crystal	symmetry	case	theory	remark	result
surface reaction PtF6(ads) + Si(CH3)3(ads) → PtF5(ads) + SiF(CH3)3(ads) on Pt(111)	-	-	harmonic transition-state theory on rev-vdW-DF2	this method missed its lab check on barriers; the saddle is only one stage's, and another may be higher; DFT didn't follow the whole path	log10 of the backward rate constant in s⁻¹ (300 °C, per site at unit coverages) -5.9
gas-phase oxidative addition Rh(MeCp) + CH3CH2I → Rh(C2H5)(MeCp)I	-	-	ωB97X-D3(BJ)	-	Hirshfeld charge on the Rh in the first reactant 0.23 e; C-I distance (reacting bond in the second reactant) 2.13 Å; C-I Mayer bond order (reacting bond in the second reactant) 1.03; Hirshfeld charge on the C at the reaction site in the second reactant -0.08 e
surface reaction SiHCl3* → SiHCl2* + Cl* on silicon-terminated CoSi2(111) precovered with 0.7 iPr-dad/nm²	-	1.49 nm² cell, iPr-dad: 1,4-diisopropyl-1,4-diazabutadiene	RPBE//rev-vdW-DF2	the reactant is unbound in this method, so this means little	activation barrier from the adsorbed reactant 1.13 eV
H2O adsorbed on a silicon-terminated NbSi2(10-12) slab precovered with 13.7 oxygen atoms per nm²	-	1.53 nm² cell	rev-vdW-DF2	this method missed its lab check on clean surfaces; the surface itself rearranges; the layer rearranges into a lower form than its reference; the layer has a lower arrangement that the search missed; may include a further rebuilding of the surface	adsorption energy (negative if bound) -1.08 eV; change in adsorption energy from the clean surface (positive if weaker) -0.62 eV
third transition state (TS3) in the aqueous cleavage of the Si-O bond of Si(OSiH3)F2-OSiH3, a cluster model of SiO2, by F⁻	-	2 further explicit waters, etchant at 1 mol/L, associative path; at this point: 2 H transfers	ωB97M-V/SMD//B3LYP-D4	-	Si-O Wiberg bond order (bond to the leaving group) 0.44; intrinsic atomic orbital charge on the central Si 1.92 e; intrinsic atomic orbital charge on the leaving O -0.94 e
monoclinic ZrO2	P21/c	Ni on Zr's site, charge -1, spin 1/2, about C1 symmetry, nucleus: Ni with 6 O at 1.86 to 2.19 Å, part of the defect and with the most spin	PBEsol on HSE06 geometries	transition-metal guests' couplings missed their lab check; much of the isotropic part may be the PAW potential's error; the orbital term is left out, and may be large	isotropic ⁶¹Ni hyperfine coupling a 28.7 MHz
hydroxyl-terminated α-Al2O3(0001) at a bridging OH coverage of 15.3 nm⁻²	-	O atom (in C5O5W; bonded to C; 5.6 Å above the adsorbate-free surface's top heavy atom) of the adsorbed product of the step W(CO)6 → W(CO)5* + CO, coverage 0.73 per nm²	r2SCAN on r2SCAN+rVV10 geometries	the product may have lower forms	Bader charge of O (ground state) -1.16 e; Bader charge of O (with the core hole, counting its charge) -0.67 e; adsorbate's gain of Bader electrons with the core hole (which overstates the charge transfer) 0.13
slab of Ge(110) whose top-layer atoms are each capped with one H	-	etch step (*Ge)(*GeH)2Ge(CH3) + HCl(g) → (*Ge)(*GeH)GeCl(CH3) + *GeH2 (HCl breaking the Ge-Ge chain bond), 1.36 nm² cell	HSE06-D3(BJ)//r2SCAN+rVV10 with a ωB97M-V cluster correction	not checked against measurements	adsorption energy before reaction (negative if bound) -0.13 eV; reaction energy (from the separated reactants to the product) 1.54 eV
dissociation of adsorbed SiH3CH3 into adsorbed CH3 and SiH3 on the Co/Si-terminated CoSi(100) surface bearing 2.6 acetylacetonate (acac) per nm²	-	1.56 nm² cell, acac: acetylacetonate	r2SCAN+rVV10//rev-vdW-DF2	not checked against measurements; the slab's lower magnetic state isn't used	reaction energy (each species adsorbed separately) 0.55 eV
HZO	P-1, #2	Pt atom occupying a Zr lattice site (PtZr), an ordered alloy	DD-RSH-CAM	-	distance from the Pt atom to its nearest neighbour, O (charge +2) 1.95 Å; displacement of the Pt atom from the lattice site (charge +2) 0.31 Å; distance from the Pt atom to its nearest neighbour, O (charge +1) 1.95 Å; displacement of the Pt atom from the lattice site (charge +1) 0.34 Å; distance from the Pt atom to its nearest neighbour, O (charge 0) 1.94 Å; displacement of the Pt atom from the lattice site (charge 0) 0.30 Å
amorphous 1:4:1 indium-gallium-zinc oxide	-	O atom (bonded to 3 Ga; 3.48 Å from the defect) at interstitial H (charge -1; as a hydroxyl; nearest metals Ga at 2.4 Å, Ga at 2.5 Å, In at 2.5 Å, Ga at 3.3 Å and Ga at 3.5 Å)	r2SCAN	not checked against measurements; a learned potential made the glass; the structure isn't a minimum in HSE06; metals trap two of the electrons, and in HSE06 such forms are almost never as stable as charge +1; includes a lasting rearrangement of the glass; without the cell's charged background, about 0.2 eV higher per unit of positive charge; with the core hole its sign may differ	initial-state O 1s binding-energy shift (relative to its element's mean in the defect-free film) 0.35 eV; initial-state O 1s binding-energy shift (relative to the same atom without the defect) 0.29 eV
SiH2I2* scission to SiH2I* + I* over Ni-terminated δ-phase Ni2Si (100) (lattice axes b < a < c) carrying 5.7 preadsorbed CO per nm²	-	1.05 nm² cell	optB88-vdW//rev-vdW-DF2	not checked against measurements; the layer rearranges into a higher form than its reference, and a lower one may exist; it may split as it lands	reaction energy (each species adsorbed separately) -0.68 eV
amorphous In-Ga oxide (In:Ga = 2:1)	-	In atom (bonded to 7 O; 3.79 Å from the defect) at an O vacancy holding two H (charge 0; as two H on metals; the missing O was bonded to 2 In and 2 Ga; nearest metals In at 1.9 Å, Ga at 2.1 Å, In at 2.1 Å, Ga at 2.9 Å and Ga at 3.4 Å)	LAK on r2SCAN geometries	such values missed their lab check, which had only other elements; a learned potential made the glass; includes a lasting rearrangement of the glass	quadrupole coupling C_Q of ¹¹⁵In -204 MHz
cubic Y2O3	Ia-3	Ge on Y's site next to interstitial O, charge +2, spin 1/2, on the Y site with 6 O at a mean 2.28 Å, about C1 symmetry	DD-PBE0 on HSE06 geometries	-	net spin on all the Ge atoms 0.00 electrons; net spin on all the O atoms 1.03 electrons; net spin on all the Y atoms -0.02 electrons
oxygen vacancy with F added, close to the interface between SiO2 and Si(001) (model 2)	-	0.8 Å into the Si from interface 1	HSE06	one site in one model	net spin moment (charge state +1) 0.00 μB; length of the F atom's shortest bond, to Si (charge state +1) 1.749 Å; intrinsic atomic orbital (IAO) charge of the F atom (charge state +1) -0.46 e
monoclinic hafnium oxide	P21/c, #14	S–vacancy defect pair (SO–VO), on the O site with 3 Hf neighbours at a mean 2.08 Å and the O site with 3 Hf neighbours at a mean 2.08 Å, net spin 1 μB at charge +3 and 0 μB at charge +2, in a metastable form at charge +3	DD-r2SCAN	it has rearranged away from the named sites; one charge is never the lowest (negative U); such values missed their lab check	emission width at 0 K (electron capture at charge +3) 0.54 eV
an intermediate of the gas-phase ligand exchange B(CH2CH3)2(CH3) + Zn(C2H5)2 → B(CH2CH3)3 + Zn(C2H5)(CH3)	-	singlet, with both the old and the new bonds	r2SCAN-D4//ωB97X-D3(BJ)	not checked against measurements	enthalpy at 298 K relative to the separated reactants -4.3 kJ/mol
O on B's site beside O on N's site in free-standing monolayer h-BN	-	-	r2SCAN+rVV10+SOC	the same atoms are lower as another defect; such values missed their lab check	transition level above valence band (+1/0) -0.41 eV; transition level relative to the vacuum level (+1/0) -6.45 eV; transition level above valence band (0/-1) 4.10 eV; transition level relative to the vacuum level (0/-1) -1.94 eV
t-phase ZrO2 (P42/nmc) doped with 6.25% Al (cation-site basis) and 3.12% H (anion-site basis)	-	stress-free, one quasi-random Zr30Al2O62H2 cell	HSE06	the same calculation in r2SCAN+rVV10 missed its lab check; the tetragonal cell is distorted, and is tetragonal only on average	mean static permittivity (at fixed strain) 35.5; lowest principal static permittivity (at fixed strain) 18.2; middle principal static permittivity (at fixed strain) 29.6; highest principal static permittivity (at fixed strain) 58.5
t-HfO2 (P42/nmc) with 3.12% N on the anion sites and 1.56% compensating O vacancies (per O site)	-	clamped to the polar phase's (001) plane at -2% biaxial strain, in its own lowest orientation, Hf32O61N2 cell	r2SCAN+rVV10	the tetragonal cell is distorted, and is tetragonal only on average	mean Born effective charge of Hf 5.21 e; mean Born effective charge of O -2.63 e; mean Born effective charge of N -3.22 e
stibnite antimony trisulfide	Pnma, #62	interstitial Cu atom (Cu_i)	DD-RSH-CAM	a lower state may be missing; a charge may not be stable; this method missed its lab check	highest stable charge 2 e; lowest stable charge -3 e
bixbyite indium oxide	-	Mo–vacancy defect pair (MoIn–VIn), charge +1, spin 1/2, on the In site with 6 O at a mean 2.18 Å and the In site with 6 O at a mean 2.19 Å, about C1 symmetry, nucleus: O with 3 In at 2.16 to 2.30 Å, with the most spin	HSE06	this charge is never the stable one	net p spin on the atom (in its PAW sphere) 0.704 electrons
attack by two HF(aq) on the SiN_x model cluster Si(NH2)(OH)2-N(SiH3)2 with rupture of the Si–N bond	-	3 further explicit waters, etchant at 1 mol/L, its parts already together, an alternative to the lowest path found, associative path	LC-ωPBE-D3(BJ)/SMD//B3LYP-D4	this method missed its lab check; ωB97M-V's Si-N barriers are far below those from measured etch rates	Gibbs energy barrier at 25 °C (largest rise from the reactants or any minimum reached first) 32.4 kJ/mol
niobium phosphide	I41md, #109	free-standing [110] NW (diameter 1.58 nm), 58 atoms per repeat, as Nb29P29	RPBE on rescaled r2SCAN geometries	not checked against measurements; partly reconstructed from the ideal cut	excess energy over the bulk crystal (0 K) 0.498 eV/atom; excess energy per nominal surface area (0 K) 1.94 J/m²
tetragonal (P42/nmc) ZrO2 with Ga on 12.5% of the cation sites and compensating vacancies on 3.12% of the O sites	-	clamped to the polar phase's (001) plane at 0% biaxial strain, in its own lowest orientation, one quasi-random Zr28Ga4O62 cell	r2SCAN+rVV10	this method missed its lab check; the polar phase is strongly distorted; the tetragonal cell is distorted, and is tetragonal only on average	energy relative to the polar Pca21 film -22.5 meV per formula unit
post-reaction complex of the gas-phase protolysis RhCl3 + HBr → RhBrCl2 + HCl	-	singlet	ωB97X-D3(BJ)	-	H-Cl distance (bond that the reaction forms) 1.30 Å; H-Cl Mayer bond order (bond that the reaction forms) 0.91
reaction Al(CH3CH(CH2)CH3)3* → Al(CH3CH(CH2)CH3)2* + CH3CH(CH2)CH3* on Al-terminated RuAl(100) precovered with 1.9 CH3CH(CH2)CH3 per nm²	-	1.61 nm² cell	harmonic transition-state theory on optB88-vdW//rev-vdW-DF2	the same calculation in rev-vdW-DF2 missed its lab check on clean surfaces' barriers; may be too fast, as any rise to the separated fragments isn't counted	log10 of the forward rate constant in s⁻¹ (200 °C) 5.8; log10 of the forward rate constant in s⁻¹ (300 °C) 7.1; log10 of the forward rate constant in s⁻¹ (400 °C) 8.1
Mn substituting for Si at the (011) twin boundary in MnP-type NiSi	-	1.51 solute atoms per nm²	PBEsol + Landauer transport	the same calculation in r2SCAN missed its lab check on pure metals' clean boundaries; the solute hardly binds there; the solute's site lies off the boundary plane; what a magnetic solute adds depends strongly on the functional; may not be converged	specific resistance of one spin channel alone (spin up) 4.43 fΩ m²; specific resistance of one spin channel alone (spin down) 4.24 fΩ m²
gaseous ZrCl4(NHMe2)	-	name: tetrachloro(dimethylamine)zirconium	binary-encounter-Bethe (BEB) theory on G0W0 levels//ωB97X-D3(BJ)	not checked against measurements	total electron-impact ionization cross section at 12 eV 0.323 Å²; total electron-impact ionization cross section at 15 eV 3.67 Å²; total electron-impact ionization cross section at 20 eV 10.0 Å²; total electron-impact ionization cross section at 30 eV 18.5 Å²; total electron-impact ionization cross section at 50 eV 25.2 Å²; total electron-impact ionization cross section at 70 eV 26.5 Å²
aluminum nitride	-	W atom occupying an Al lattice site (WAl), charge +1, spin 1, about C3v symmetry, nucleus: Al with 4 N at 1.87 to 1.90 Å, 3.19 Å from the atom with the most spin, mean of 6 alike	DD-PBE0 on HSE06 geometries	-	quadrupole coupling eQVzz/h of ²⁷Al 3.76 MHz; net spin on the atom (in its Voronoi cell) 0.011 electrons
F⁻-induced Y–O bond scission in the Y2O3 model cluster Y(OH)F(H2O)-OY(OH)2(H2O) in water	-	3 further explicit waters, etchant at 1 mol/L, a path on which the metal first binds the new group	ωB97M-V/SMD//B3LYP-D4	this method missed its lab check; rough, as its top isn't a saddle; the metal has fewer neighbors than in many solids, so may react far more easily than its film; the metal may hold too few waters; ωB97M-V's barriers on metals are below measured ones; forms with a further bridge, which can be much lower, were left out	gas-phase electronic part of the Gibbs energy barrier at 25 °C 83.9 kJ/mol; continuum solvation part of the Gibbs energy barrier at 25 °C -45.3 kJ/mol; zero-point part of the Gibbs energy barrier at 25 °C -2.8 kJ/mol; thermal enthalpy part of the Gibbs energy barrier at 25 °C 1.0 kJ/mol; entropic (-TΔS) part of the Gibbs energy barrier at 25 °C -2.6 kJ/mol
β-silicon nitride	-	O–O defect pair (O_i–O_i), net spin 0 μB at charge 0 and 1 μB at charge -1, in a metastable form at charge 0	r2SCAN + one-dimensional multiphonon theory with HSE06 coupling	from an extrapolated curve; near or past the s-wave limit, so it only shows fast capture; such values missed their lab check badly, and real capture can be far faster	direct multiphonon capture cross-section at 300 K (hole capture at charge -1) 5e-14 cm²